Calculated properties

* m-ZrO2, Nb–Ge complex (NbZr–GeZr), charge state +1: r2SCAN (remark: such values missed their lab check, which had only other elements) initial-state Zr 3d core-level binding-energy shift relative to the perfect crystal (single atom 3.1 Å from the defect center, lower value of the 2 inequivalent sites at that distance) 0.07 eV, initial-state Zr 3d core-level binding energy shift relative to the pristine crystal for an atom 3.1 Å from the defect center (higher value of 2 inequivalent site types at that distance) 0.45 eV, ΔE_B(Zr 3d) w.r.t. perfect bulk (initial-state approx., 1 atom, 4.4 Å from defect center) 0.08 eV